Calculated properties

According to HISS, C<sub>9</sub>H<sub>11</sub>ClN<sub>2</sub>O in P-1 (at 2 GPa) (remark: doubtful) has an electron band mass of 4.31 m₀. According to r²SCAN, MgCd<sub>4</sub>Zn<sub>3</sub>Te<sub>8</sub> in P3m1 has an electron band mass of 0.11 m₀.